Computed values

Compound & Space group & Case & experimental value & Method & Result \\
\hline
Cu2Co2NbTa & Cm & - & - & r2SCAN meta-GGA & a 8.289 Å; b 4.786 Å; unit cell dimension c 8.311 Å \\
W2RuNi2Si4 & P3m1 & - & - & r2SCAN meta-GGA & a 3.919 Å; unit cell dimension c 9.949 Å; ρ 8.765 g/cm^3; average nearest-neighbor distance ⟨d_NN⟩ 2.389 Å; shortest interatomic contact 2.329 Å \\
KRhSe2 & R3m & - & - & r2SCAN meta-GGA & a 3.838 Å; unit cell dimension c 21.64 Å \\
Mn4NbTi3 & Pmmm & W substitutional on Ti (W(Ti)) (14-fold site), 1 in every 12 substituted & - & r2SCAN meta-GGA & a 2.990 Å; b 4.224 Å; unit cell dimension c 8.425 Å; average distance from the dopant site to its 14 nearest neighbors 2.747 Å; relative variation of the volume per atom 0.061 % \\
Rh18BiP11 & C2 & - & - & DFT (PBEsol) & a 9.640 Å; b 12.54 Å; unit cell dimension c 7.294 Å \\
Bi3In2Ca2 & C2/m & - & - & r2SCAN meta-GGA & a 8.372 Å; b 5.086 Å; unit cell dimension c 11.42 Å; ρ 6.591 g/cm^3; average nearest-neighbor distance ⟨d_NN⟩ 3.098 Å; lattice parameter β (conventional cell) 103.9 deg \\
MnSc2Mg & P4/mmm & - & - & DFT (PBEsol) & a 3.153 Å; unit cell dimension c 7.744 Å; ρ 3.648 g/cm^3; average nearest-neighbor distance ⟨d_NN⟩ 2.802 Å; shortest interatomic contact 2.685 Å \\
Ga8P3As5 & P2 & - & - & r2SCAN meta-GGA & a 7.899 Å; b 5.583 Å; unit cell dimension c 8.826 Å \\
Al3MoNb12 & Pmmm & - & - & r2SCAN meta-GGA & a 5.171 Å; b 5.228 Å; unit cell dimension c 10.33 Å \\
Al5WNbTi & P4/mmm & Zn substitutional on Al (Zn(Al)) (next to 6 Al, 2 Nb, 2 Ti and 2 W), 1 in every 20 substituted & - & r2SCAN meta-GGA & a 3.911 Å; unit cell dimension c 8.238 Å; average distance from the dopant site to its 12 nearest neighbors 2.806 Å; relative variation of the volume per atom -0.275 % \\
Sc2Te & - & (100) film, around 8 Å in thickness & - & DFT (PBEsol) & a 3.893 Å; b 10.46 Å; average nearest-neighbor distance ⟨d_NN⟩ 2.918 Å; thickness between the outermost atoms 5.260 Å \\
Bi2Ca4O & I4/mmm & Ge substitutional on Bi (Ge(Bi)), 1 in every 10 substituted & - & r2SCAN meta-GGA & a 4.709 Å; unit cell dimension c 16.52 Å; average distance from the dopant site to its 9 nearest neighbors 3.184 Å; relative variation of the volume per atom -1.082 % \\
Sn2Ge5Se5Te2 & Imm2 & - & - & r2SCAN meta-GGA & a 4.025 Å; b 5.914 Å; unit cell dimension c 30.78 Å; ρ 5.669 g/cm^3; average nearest-neighbor distance ⟨d_NN⟩ 2.703 Å; average nearest-neighbor distance around Sn (CN = 4) 2.887 Å \\
AlTlPo2 & I4/mcm & - & - & HSE06 hybrid DFT & a 8.785 Å; unit cell dimension c 6.998 Å; ρ 7.986 g/cm^3; average nearest-neighbor distance ⟨d_NN⟩ 2.932 Å; shortest interatomic contact 2.743 Å \\
WK3S4 & I-43m & - & - & r2SCAN meta-GGA & a 7.695 Å; ρ 3.129 g/cm^3; average nearest-neighbor distance ⟨d_NN⟩ 2.579 Å; shortest interatomic contact 2.241 Å \\
AlGaPSb & Pm & Ge substitutional on Sb (Ge(Sb)) (site 2 of 2), 1 in every 8 substituted & - & r2SCAN meta-GGA & a 5.805 Å; b 4.028 Å; unit cell dimension c 8.220 Å; average distance from the dopant site to its 4 nearest neighbors 2.454 Å; relative variation of the volume per atom -1.559 % \\
Zn2Cd3MgO6 & Cm & Al substitutional on Zn (Al(Zn)) (site 1 of 2), 1 in every 4 substituted & - & r2SCAN meta-GGA & a 18.62 Å; b 3.379 Å; unit cell dimension c 5.202 Å; average distance from the dopant site to its 4 nearest neighbors 1.795 Å; relative variation of the volume per atom -1.203 % \\
Ag2SrTe2 & P-3m1 & - & - & DFT (PBEsol) & a 4.628 Å; unit cell dimension c 7.545 Å \\
Pb2ScNaO6 & R3 & - & - & r2SCAN meta-GGA & a 5.586 Å; unit cell dimension c 14.74 Å \\
IrGe4 & P3_121 & Sb substitutional on Ir (Sb(Ir)), 1 in every 6 substituted & - & r2SCAN meta-GGA & a 6.308 Å; unit cell dimension c 7.930 Å; average distance from the dopant site to its 8 nearest neighbors 2.914 Å; relative variation of the volume per atom 3.940 % \\
AlCuRh2 & Fm-3m & Mn substitutional on Cu (Mn(Cu)), 1 in every 8 substituted & - & r2SCAN meta-GGA & a 5.929 Å; average distance from the dopant site to its 8 nearest neighbors 2.573 Å; relative variation of the volume per atom 0.523 % \\
UAs & Pm-3m & - & UAs (face-centred cubic, Fm-3m): density = 10.77 g/cm³ & DFT (PBEsol) & a 3.448 Å; ρ 12.68 g/cm^3; average nearest-neighbor distance ⟨d_NN⟩ 2.986 Å; shortest interatomic contact 2.986 Å \\
V2Hg2O7 & C2/m & - & - & r2SCAN meta-GGA & a 7.290 Å; b 9.104 Å; unit cell dimension c 5.042 Å; ρ 6.278 g/cm^3; average nearest-neighbor distance ⟨d_NN⟩ 1.812 Å; average nearest-neighbor distance around Hg (CN = 6) 2.369 Å \\
PtTeSe4 & P-1 & - & - & r²SCAN+rVV10 & a 3.798 Å; b 6.328 Å; unit cell dimension c 6.588 Å; ρ 7.155 g/cm^3; average nearest-neighbor distance ⟨d_NN⟩ 2.577 Å; average nearest-neighbor distance around Se (CN = 3) 2.666 Å \\
Pd2PtHfTe8 & P3m1 & - & - & r2SCAN meta-GGA & a 4.036 Å; unit cell dimension c 23.66 Å \\
Au2ZnF8 & P2_1/c & Ga substitutional on Zn (Ga(Zn)), 1 in every 4 substituted & - & r2SCAN meta-GGA & a 5.511 Å; b 5.493 Å; unit cell dimension c 10.74 Å; average distance from the dopant site to its 6 nearest neighbors 1.903 Å; relative variation of the volume per atom -0.265 % \\
AgS2 & Cc & - & - & r2SCAN meta-GGA & a 6.385 Å; b 11.13 Å; unit cell dimension c 7.861 Å \\
FeCd4OSe4 & I-4 & - & - & r2SCAN meta-GGA & a 9.121 Å; unit cell dimension c 5.910 Å \\
Y3La5S8 & R-3m & Sr substitutional on La (Sr(La)) (site 1 of 3), 1 in every 10 substituted & - & r2SCAN meta-GGA & a 8.089 Å; unit cell dimension c 20.20 Å; average distance from the dopant site to its 6 nearest neighbors 2.876 Å; relative variation of the volume per atom 0.153 % \\
Al5Zn3Sr2 & P-4m2 & - & - & r2SCAN meta-GGA & a 4.339 Å; unit cell dimension c 11.16 Å \\
K2HfH6 & P-62m & Na substituting for K, 1 in 12 & - & HSE06 hybrid DFT & a 6.298 Å; unit cell dimension c 3.262 Å; average distance from the dopant site to its 9 nearest neighbors 2.625 Å; relative variation of the volume per atom -1.537 % \\
Ni8V & I4/mmm & - & - & r2SCAN meta-GGA & a 7.417 Å; unit cell dimension c 3.479 Å; ρ 9.031 g/cm^3; average nearest-neighbor distance ⟨d_NN⟩ 2.457 Å; shortest interatomic contact 2.451 Å \\